{"compound": "Cr4PtRh11", "space_group": "I4/mmm", "method": "r2SCAN-L", "near-Fermi-level density of states (DOS, window half-width ≈ 0.4 eV) [states/eV per atom]": 1.081, "DOS spin polarization near E_F [%]": 26.91, "maximum local spin moment [μB]": 2.358}
{"compound": "Sc6FeRu8Sn3", "space_group": "P-31m", "system": "distant dopant pair", "method": "HISS", "near-Fermi-level density of states (DOS, window half-width ≈ 0.4 eV) [states/eV per atom]": 0.353, "DOS spin polarization near E_F [%]": -4.71, "net magnetic moment of the simulation cell (spin only) [μB]": 5.337, "maximum local spin moment [μB]": 3.313}
{"compound": "Sc2Pd2Pt2Zn3", "space_group": "Cm", "method": "DFT-LDA", "near-Fermi-level density of states (DOS, window half-width ≈ 0.4 eV) [states/eV per atom]": 0.347}
{"compound": "NbRu2RhAl2", "space_group": "P4mm", "system": "Ni substituting for Ru (8-fold site), 1 in 8", "method": "r2SCAN+rVV10", "near-Fermi-level density of states (DOS, window half-width ≈ 0.4 eV) [states/eV per atom]": 0.443}
{"compound": "Pd5In", "space_group": "R32", "system": "neutral palladium vacancy defect (next to 3 In and 9 Pd), 24-atom host supercell", "method": "rev-vdW-DF2", "near-Fermi-level density of states (DOS, window half-width ≈ 0.4 eV) [states/eV per atom]": 0.945}
{"compound": "WAl12", "space_group": "Im-3", "system": "zinc replacing aluminum, 1-in-24 replacement", "method": "HSE06 hybrid DFT", "near-Fermi-level density of states (DOS, window half-width ≈ 0.4 eV) [states/eV per atom]": 0.306}
{"compound": "Ba3Zn2Sn3Pb", "space_group": "Cm", "method": "r2SCAN meta-GGA", "near-Fermi-level density of states (DOS, window half-width ≈ 0.4 eV) [states/eV per atom]": 0.286, "Ba3Zn2Sn4–Ba3Zn2Pb4 mixing energy (C2/m endmembers as reference) [meV/atom]": 6.308}
{"compound": "Zn3Al", "space_group": "P4/mmm", "system": "Ag substituting for Zn (next to 4 Al and 8 Zn), 1 in 24", "method": "DFT (PBEsol)", "near-Fermi-level density of states (DOS, window half-width ≈ 0.4 eV) [states/eV per atom]": 0.294}
{"compound": "Mg3RuPd2InGe2", "space_group": "Amm2", "method": "SOGGA", "near-Fermi-level density of states (DOS, window half-width ≈ 0.4 eV) [states/eV per atom]": 0.403, "Mg3RuPd2Ge3–Mg3RuPd2In3 mixing energy (P-62m endmembers as reference) [meV/atom]": -4.520}
{"compound": "Zr3Te2", "space_group": "I4/mmm", "system": "neutral zirconium vacancy defect (13-fold site), 25-atom host supercell", "method": "DFT-LDA", "near-Fermi-level density of states (DOS, window half-width ≈ 0.4 eV) [states/eV per atom]": 0.820}
{"compound": "In3Au6Bi2Sb", "space_group": "Cm", "method": "DFT (PBEsol)", "remark": "doubtful", "near-Fermi-level density of states (DOS, window half-width ≈ 0.4 eV) [states/eV per atom]": 0.368}
{"compound": "PdCr2Te4", "space_group": "I4_1/amd", "system": "nickel replacing chromium, 1-in-8 replacement", "method": "DFT (PBEsol)", "near-Fermi-level density of states (DOS, window half-width ≈ 0.4 eV) [states/eV per atom]": 0.494, "DOS spin polarization near E_F [%]": 15.56, "net magnetic moment of the simulation cell (spin only) [μB]": 18.38, "maximum local spin moment [μB]": 2.916}
{"compound": "BaMn2Sn2", "space_group": "I4/mmm", "system": "neutral Ba vacancy, 25-atom cell", "method": "DFT-LDA", "near-Fermi-level density of states (DOS, window half-width ≈ 0.4 eV) [states/eV per atom]": 0.628, "net magnetic moment of the simulation cell (spin only) [μB]": 0.001, "maximum local spin moment [μB]": 3.316}
{"compound": "A15 Ta3Au", "system": "beryllium replacing gold, 1-in-8 replacement", "method": "HSE06 hybrid DFT", "near-Fermi-level density of states (DOS, window half-width ≈ 0.4 eV) [states/eV per atom]": 0.759}
{"compound": "HfTi3Al2", "space_group": "P-3m1", "system": "zirconium replacing titanium (14-fold site), 16.7% Zr substitution", "method": "HSE06 hybrid DFT", "near-Fermi-level density of states (DOS, window half-width ≈ 0.4 eV) [states/eV per atom]": 0.698}
{"compound": "MgNbPt2", "space_group": "P4/mmm", "system": "neutral Nb-on-Mg antisite, 32-atom cell", "method": "r2SCAN+SOC", "near-Fermi-level density of states (DOS, window half-width ≈ 0.4 eV) [states/eV per atom]": 0.522}